According to DFT-r2SCAN, Ti3N (R-3c) has a ratio of the second-greatest to the greatest of the three principal plasma energies of 0.70, a share of sunlight that a flat surface absorbs of 45 %, a transmittance of daylight through a film 10 nm thick of 22 %, a plasmonic quality −ε1/ε2 at 633 nm of 0.00, a reflectance at 633 nm of 53 % and a contrast of the reflectance between polarisations at 633 nm of 9 points.
According to DFT-r2SCAN, Rb4Au7Sn2 (R-3m) has a ratio of the second-greatest to the greatest of the three principal plasma energies of 0.74, a share of sunlight that a flat surface absorbs of 58 %, a transmittance of daylight through a film 10 nm thick of 37 %, a plasmonic quality −ε1/ε2 at 633 nm of 0.00, a reflectance at 633 nm of 34 % and a contrast of the reflectance between polarisations at 633 nm of 9 points.